Calculated properties

Within PBE+D3(BJ), a free-standing 2D crystal of orthorhombic Hf₂CuLiSe₅ (space group Cmcm) (1 layer) is found to have an electron affinity (EA) of 4.20 eV. The (001) surface of rutile TiO2 (space group P42/mnm) (4.4 Å film) was studied in PBE+U, where its electron affinity (EA) equals 3.44 eV. As measured, TiO2 (rutile, P42/mnm) has an electron affinity of 4 eV (single crystal, derived from Au barrier height, assuming effective mass 9 m0, Au Schottky barrier).